Calculated properties

With HSE06, we obtain for the Lu_Hf–Al_Hf complex in baddeleyite-type hafnium oxide (charge -1, spin 1/2, about C1 symmetry, nucleus: O with 3 Hf at 2.10 to 2.15 Å and 1 O at 2.18 Å, 2.18 Å from the atom with the most spin) (remark: this charge is never the stable one) a site-projected net spin of p character (PAW sphere) of 0.352 electrons. With HSE06, we obtain for the Ge_Al–Cl_O complex in α-alumina (charge -1, spin 1/2, about C1 symmetry, nucleus: O with 3 Al at 1.78 to 1.88 Å, 2.87 Å from the atom with the most spin) a site-projected net spin of p character (PAW sphere) of 0.011 electrons.